Computed values

- ZrVMn₄ (space group F-43m), neutral vanadium-on-Zr antisite, 24-site supercell: LDA density of states within about 0.4 eV of the Fermi level 1.713 states/eV per atom, spin polarisation near the Fermi level 8.62 %, net spin moment of the cell 8.035 μB, largest spin moment on one atom 0.839 μB